Computed values

Q: What does HSE06 give for TiPtAl [P63/mmc]?
A: The theoretical E_g is 0.00 eV.

Task: estimate the HSE06 result for ZnMgHg2Se4 [C2].
Answer: theoretical E_g 1.33 eV